Computed values

[r2SCAN on HSE06 geometries] 4H-SiC (space group P63mc), B on C's site next to Ge on Si's site, 4H polytype, charge +1, spin 1, on the hexagonal site of Si and the quasi-cubic site of C, about C1 symmetry (remark: the ground state is unsure): total net spin on boron atoms = 0.47 electrons, total net spin on carbon atoms = 1.25 electrons, total net spin on germanium atoms = 0.07 electrons, total net spin on silicon atoms = 0.21 electrons
[HSE] c-boron nitride, Mg–H defect pair (Mg_B–Hᵢ), S = 1/2 center, net charge -1, symmetry ~C3v (remark: this charge is never the stable one): total net spin on boron atoms = 0.10 electrons, total net spin on hydrogen atoms = 0.51 electrons, total net spin on magnesium atoms = 0.01 electrons, total net spin on nitrogen atoms = 0.37 electrons